Simulation summary

Formula  Case  Theory  Remark  Gallium-71 quadrupolar coupling C_Q [MHz]
InGaZnO₄ (amorphous, low density, 5.53 g/cm³)  Ga atom (bonded to 4 O; 2.80 Å from the defect) at an O vacancy holding one H (charge +1; as H on metal; the missing O was bonded to 1 In, 1 Ga and 1 Zn; nearest metals Ga at 1.7 Å, Zn at 2.0 Å, In at 2.3 Å, Ga at 2.8 Å and Ga at 3.3 Å)  LAK on r2SCAN geometries  such values missed their lab check; a learned potential made the glass; includes a lasting rearrangement of the glass  16.2
amorphous indium gallium oxide with an atomic In:Ga ratio of 1:2  Ga atom (bonded to 5 O; 3.74 Å from the defect) at interstitial H (charge -1; as H on metal; nearest metals In at 1.9 Å, In at 1.9 Å, Ga at 2.7 Å, Ga at 2.8 Å and Ga at 3.3 Å)  HSE06 on r2SCAN geometries  such values missed their lab check; a learned potential made the glass; usually not the lowest form at this charge  -10.7
amorphous phase of In-Ga-Zn-O with 1:1:2 cation stoichiometry  Ga atom (bonded to 4 O; to 5 O without the defect; 3.37 Å from the defect) at interstitial H (charge +1; as a hydroxyl; nearest metals Zn at 2.3 Å, Zn at 2.6 Å, Zn at 2.6 Å, In at 2.7 Å and In at 2.8 Å)  LAK on r2SCAN geometries  such values missed their lab check; a learned potential made the glass  19.1
amorphous In-Ga-Zn oxide (In:Ga:Zn = 1:3:2)  Ga atom (bonded to 5 O at 1.86 to 2.08 Å), defect-free, quenched sample 5  LAK on r2SCAN geometries  such values missed their lab check; a learned potential made the glass  11.9